DFT results

- Au1 C2 N3 (Cmcm, no. 63): GW (G0W0@PBE) calculated smallest direct gap 4.093 eV